First-principles data

A Ge-on-Al substitution neighboring a N-site vacancy in wurtzite aluminum nitride (charge +1, spin 1/2, about Cs symmetry, nucleus: Al with 4 N at 1.88 to 1.90 Å, 6.17 Å from the atom with the most spin, mean of 2 alike) was studied in HSE06 (remark: the isotropic part lacks core polarization), where its smallest-magnitude principal value of the ²⁷Al hyperfine tensor equals 9.90 MHz, its aluminum-27 A-tensor principal value ranked second by magnitude equals 9.94 MHz and its aluminum-27 A-tensor principal value with the largest magnitude equals 13.9 MHz.
Pt on Al's site in alpha-Al2O3 (R-3c) (charge -1, spin 1, about C3 symmetry, nucleus: Al with 6 O at 1.81 to 1.99 Å, 3.59 Å from the atom with the most spin, mean of 3 alike) was studied in HSE06 (remark: the isotropic part lacks core polarization), where its smallest-magnitude principal value of the ²⁷Al hyperfine tensor equals 0.74 MHz, its aluminum-27 A-tensor principal value ranked second by magnitude equals 1.20 MHz and its aluminum-27 A-tensor principal value with the largest magnitude equals 2.42 MHz.
An Al-on-Sn substitution neighboring an Al-on-Sn substitution in rutile tin dioxide (P4₂/mnm) (charge -1, spin 1/2, about Cs symmetry, nucleus: Al with 6 O at 1.87 to 2.16 Å, part of the defect, 2.16 Å from the atom with the most spin) was studied in HSE06 (remark: the isotropic part lacks core polarization), where its smallest-magnitude principal value of the ²⁷Al hyperfine tensor equals -9.12 MHz, its aluminum-27 A-tensor principal value ranked second by magnitude equals -11.7 MHz and its aluminum-27 A-tensor principal value with the largest magnitude equals -11.9 MHz.